Calculated properties

crystal, space group, case, functional, remark, result, experimental value
Hf2Sn2S3Se5, P3m1, "bromine incorporated on the selenium sublattice (site 3 of 5), 1 of 15 replaced", r2SCAN+D3(BJ), doubtful, ΔE_sub 0.01 eV, -
Sc3CuAg2Se6, P-31m, -, MACE-MPA-0 (machine-learned potential), -, K_0 67 GPa, -
PbGeTeO6, P312, -, DFT (PBEsol), -, enthalpy of formation -1.38 eV per atom, -
NbRu3Ge2, P4/mmm, "(101) surface, 5.7 Å film", hybrid DFT (HSE06), -, "near-Fermi-level density of states (DOS, window half-width ≈ 0.2 eV) 0.431 states/eV per atom", -
(110)-oriented Sr2Au2Bi surface, Cmmm, t_film = 4.5 Å, hybrid DFT (HSE06), doubtful: it includes the strain energy of another functional's geometry, γ_surf 0.73 J/m^2, -
V2SeS3N6Cl4, P1, -, DFT (r2SCAN), -, theoretical VBM–CBM gap 0.81 eV, -
Cs3PdH5, P4/mbm, "neutral vacant hydrogen site (1-fold site), 36-atom host supercell", DFT (r2SCAN), -, net spin magnetic moment per cell 1 Bohr magnetons; max. atomic spin moment m_s 0.178 Bohr magnetons, -
Sr3CaCu2Sb2, P-4m2, -, hybrid DFT (HSE06), -, atomic volume 29.3 A^3/atom, -
In4Al4As3Sb5, Fmm2, "neutral vacant aluminum site (next to 2 As and 2 Sb), pure-element reservoirs, 32-atom supercell", vdW-DF3-opt2, doubtful: it includes the strain energy of another functional's geometry, defect formation enthalpy ΔH_f 2.61 eV, -
MnFeIr4Ga8, C2/m, -, PET-OMat-S (machine-learned potential), -, enthalpy of formation -0.36 eV per atom, -
(010)-oriented Cs2In2As2O surface, C2/m, t_film = 4.3 Å, DFT (r2SCAN), -, E_vac − E_CBM 1.55 eV, -
Ag8Sn3, C2/m, -, r2SCAN+SOC, -, enthalpy of formation 0.05 eV per atom, -
Cr2Ti3NbN6, P3m1, "neutral Ti vacancy (site 3 of 3), 48-atom cell, from the pure elements", DFT (r2SCAN), -, defect formation enthalpy ΔH_f 3.14 eV, -
(110)-oriented In2GeTe surface, I-42d, t_film = 9.0 Å, DFT (r2SCAN), -, VBM depth below vacuum 4.82 eV, -
MgGeAs2 (magnesium germanium arsenide), I-42d, "gallium incorporated on the germanium sublattice, 1 of 8 replaced", DFT (PBEsol), -, ΔE_sub 0.21 eV, -
SnGeSe4, -, sheet, hybrid DFT (HSE06), -, theoretical maximum gap around the Fermi energy 1.016 eV; theoretical E_gap (HOMO-LUMO) 1.016 eV, -
LaIr2GaGe, P4/nmm, "(100) surface, 8.4 Å film", rev-vdW-DF2, doubtful: it includes the strain energy of another functional's geometry, γ_surf 1.54 J/m^2, -
Rh2CoAl, -, "(11-20)-cut slab, ≈8 Å thick, Al → Pt substitution at the outermost Al sites", hybrid DFT (HSE06), -, "near-Fermi-level density of states (DOS, window half-width ≈ 0.2 eV) 0.351 states/eV per atom; spin polarization around the Fermi energy -16.27 %; max. atomic spin moment m_s 2.209 Bohr magnetons", -
HfZrTiTe6, P3m1, -, r2SCAN+D3(BJ), -, "near-Fermi-level density of states (DOS, window half-width ≈ 0.4 eV) 0.335 states/eV per atom", -
IrPTe, -, "(100)-cut slab, thickness t ≈ 10 Å (ordered-cell indices), S substitution at the outermost Te sites", DFT (PBEsol), -, theoretical VBM–CBM gap 0.00 eV, -
BaSrSi, Pnma, "neutral strontium antisite on the barium site, pure-element reservoirs, 24-atom supercell", hybrid DFT (HSE06), doubtful: it includes the strain energy of another functional's geometry, defect formation enthalpy ΔH_f 0.08 eV, -
ZrPd3, I4/mmm, "neutral palladium antisite on the zirconium site, supercell of 32 atoms, under zirconium-rich conditions", MS0, doubtful: it includes the strain energy of another functional's geometry, defect formation enthalpy ΔH_f 4.17 eV, -
Ti3AuH3, Pm-3n, -, vdW-DF, -, "near-Fermi-level density of states (DOS, window half-width ≈ 0.4 eV) 0.563 states/eV per atom", -
GaAl6Sb7, R3m, "neutral gallium antisite on the antimony site (site 2 of 7), 42-atom host supercell", r2SCAN+rVV10, doubtful, theoretical maximum gap around the Fermi energy 0.458 eV, -
BiNbO4 (bismuth niobate), I4_1/a, -, hybrid DFT (HSE06), -, lattice constant a 5.312 Å; unit-cell parameter c 11.36 Å; crystallographic density D_x 7.583 g/cm3; average nearest-neighbor distance 1.955 Å; minimum nearest-neighbour distance 1.860 Å, BiNbO4 (phase not stated): density 7.297 g/cm³ (from XRD lattice parameters)
VMo4Si3, I4/mcm, "(101) surface, 4.3 Å film", hybrid DFT (HSE06), -, "near-Fermi-level density of states (DOS, window half-width ≈ 0.2 eV) 0.418 states/eV per atom", -
ZrS2 (zirconium disulfide), Fd-3m, "(001) facet, t_film = 12.9 Å", DFT (PBEsol), -, theoretical VBM–CBM gap 0.40 eV, ZrS2 (P-3m1): band gap 1.68 eV (n-type)
Ti8MoSi3C3, P1, small pair separation, PET-OMAD-S (machine-learned potential), -, defect pairing energy (negative when pairing is favourable) 0.067 eV, -
RbBrCl2, R-3m, "neutral bromine antisite on the chlorine site, pure-element reservoirs, 48-atom supercell", WC, -, defect formation enthalpy ΔH_f 0.20 eV, -
Au3VSe4, P-43m, "chlorine incorporated on the selenium sublattice, 1 of 16 replaced", hybrid DFT (HSE06), doubtful: it includes the strain energy of another functional's geometry, ΔE_sub -0.38 eV, -
Ru3Pd2Ni3Ge8, Pm, "neutral ruthenium self-interstitial, 32-atom host supercell", DFT (r2SCAN), -, largest displacement of a host atom 0.383 Å, -
Al2SeS2, Cc, -, hybrid DFT (HSE06), -, crystallographic density D_x 2.822 g/cm3; average nearest-neighbor distance 2.251 Å; lattice constant a 6.662 Å; cell length b 11.26 Å; unit-cell parameter c 6.653 Å; β angle of the conventional unit cell 111.6 degrees, -